First-principles data

With r²SCAN+U, we obtain for FeO$_3$Ti [Cc, monoclinic] a m* of holes at 19° from the normal to (100) of 14 m₀, a hole effective mass along b of 32 m₀ and a valence-band hole effective mass at an angle of 19° to c of 37 m₀. With r2SCAN meta-GGA, we obtain for CoSn$_2$Zr$_6$ [P$\bar{6}$2m, hexagonal] a ⟨V$_{Bader}$⟩(Zr) of 18.3 Å^3, a ⟨V$_{Bader}$⟩(Co) of 22.2 Å^3 and a ⟨V$_{Bader}$⟩(Sn) of 30.2 Å^3. With r2SCAN meta-GGA, we obtain for FeCu3 [P4/mmm] a formation energy of 0.1 eV per atom. Calculations on C$_2$In$_2$NbTa$_3$ [P3m1, trigonal] with r2SCAN meta-GGA yield a L* value of 73, a CIELAB a* of 1, a CIELAB b* of -2 and a C* value in CIELAB color space of 2.